DFT results

Calculations on NaKTe [P6_3/mmc] with r2SCAN+rVV10 yield a bulk modulus B of 18 GPa.